{"compound": "formation of the NH3⁺/Ir(CO)⁻ ion pair in electron collisions with free Ir(CO)(NH3) molecules", "method": "B2GP-PLYP-D3(BJ)//ωB97X-D3(BJ)", "remark": "not checked against measurements; includes a large, rough spin-orbit shift", "thermochemical threshold at 0 K [eV]": 10.40}